Computed values

| formula | symmetry | functional | result |
|---|---|---|---|
| monoclinic F₄NiZn | C2/c | r²SCAN+U | highest spin moment in any atom-centred sphere 1.76 μB |
| monoclinic BiCd₂FeO₆ | P2₁/c | r²SCAN+U | highest spin moment in any atom-centred sphere 3.98 μB; relative energy of the lowest-lying non-altermagnetic spin structure (lowest altermagnet taken as zero) -8.7 meV per magnetic atom |
| Ba3AgSb2O9 | P-3m1 | r2SCAN | highest spin moment in any atom-centred sphere 0.45 μB |
| monoclinic EuNaO₇P₂ | P2₁/c | r2SCAN | highest spin moment in any atom-centred sphere 5.98 μB; relative energy of the lowest-lying non-altermagnetic spin structure (lowest altermagnet taken as zero) -0.5 meV per magnetic atom |
| monoclinic F₇Na₂Re | C2/c | r2SCAN | highest spin moment in any atom-centred sphere 0.98 μB |
| cubic MoO₆Ra₂Ta | Fm-3m | r²SCAN+U | highest spin moment in any atom-centred sphere 1.74 μB |
| RbOsH2Cl8 | P-1 | r²SCAN+rVV10 | highest spin moment in any atom-centred sphere 1.60 μB |
| hexagonal Ge₂MnNi₃ | P6₃/mmc | r2SCAN | highest spin moment in any atom-centred sphere 3.85 μB |
| triclinic LaMnO₆SrTi | P1 | r²SCAN+U | highest spin moment in any atom-centred sphere 3.31 μB |
| tetragonal CCoY₂Zn | P4/mmm | r2SCAN | highest spin moment in any atom-centred sphere 1.12 μB |
| orthorhombic AuGe₃La₃ | Imm2 | r2SCAN | highest spin moment in any atom-centred sphere 0.18 μB |
| rhombohedral F₆GeNi | R-3 | r²SCAN+U | highest spin moment in any atom-centred sphere 1.77 μB |